Computed values

Q: What does PET-OMAD-S+D3(BJ) (machine-learned potential) give for a Sb atom occupying a Ge lattice site (site 3 of 5) in trigonal Sn6Ge5Si5 (P3m1) (1 in 15)?
A: The energy of substitution is 0.41 eV.

Task: estimate the DFT (LDA) result for a neutral Sb vacancy (site 1 of 5) in trigonal Ga6PSb5 (P3m1) (36-atom cell) (remark: doubtful).
Answer: total spin moment per cell 0.000 Bohr magnetons and highest spin magnetic moment among all atomic sites 0.000 Bohr magnetons

Q: What does DFT-r2SCAN give for the (100) surface of orthorhombic TiRh5 (Cmmm) (7.6 Å film)?
A: The specific surface energy is 2.67 J m⁻².

Q: What does MS0 give for tetragonal Pd8SeS (P-4) (remark: doubtful: it includes the strain energy of another functional's geometry)?
A: The formation energy is -0.14 eV/atom.